First-principles data

We ran PBEsol ΔSCF on r2SCAN+rVV10 geometries on a surface Hf atom (bonded to 5 O and N, and to O of the adsorbate; 1.3 Å below the adsorbate-free surface's top heavy atom) beside intact adsorbed H2O2 on HfO2(001) (monoclinic, aminated, 3.8 bridging NH2 + 3.8 bridging OH per nm²) (surface coverage 0.95 nm⁻²) (remark: its lab check passed, but had no case like this; the surface is metastable, as it has a lower form; less sure for a transition metal in a compound) and found that its XPS chemical shift of Hf 4f7/2 from the substrate component is -0.16 eV.